{"compound": "amorphous mixed oxide of indium, gallium and zinc in the atomic proportions 3:2:1", "system": "14 O atoms (those within 4 Å of the defect) at an O vacancy holding one H (charge +1; as H on metal; the missing O was bonded to 2 In and 2 Ga; nearest metals Ga at 2.1 Å, In at 2.2 Å, In at 2.2 Å, Ga at 2.4 Å and In at 3.5 Å)", "method": "DFT-r2SCAN", "remark": "not checked against measurements; a learned potential made the glass; without the cell's charged background, about 0.2 eV higher per unit of positive charge", "mean initial-state chemical shift in O 1s binding energy with respect to the same sites in the defect-free host [eV]": 0.17}
{"compound": "hole-induced peroxide defect (self-trapped holes, net charge +2) in amorphous In-Ga-Zn oxide of atomic ratio In:Ga:Zn = 1:3:2", "system": "within a few Å of a VBM O site, initial bond lengths: O–Zn 1.89 and 1.98 Å, O–In 2.04 Å", "method": "HISS", "remark": "a learned potential made the glass; not checked against measurements, and a related check on crystals missed; one site in one model", "transition level (+2/0) below Ec [eV]": 2.26, "transition level (+2/0) above Ev [eV]": 1.42}
{"compound": "gas-phase bond fission of InHF₂ yielding InF₂ + H", "method": "CCSD(T)//ωB97X-D3(BJ)", "remark": "not checked against measurements", "0 K bond dissociation energy [eV]": 2.95}
{"compound": "amorphous InGaZnO4 (cooled at 270 K/ps)", "system": "In atom (bonded to 5 O at 2.09 to 2.17 Å), defect-free, quenched sample 5", "method": "r²SCAN with semicore states", "remark": "such values missed their lab check, which had only other elements; a learned potential made the glass", "C_Q(¹¹⁵In) [MHz]": 263}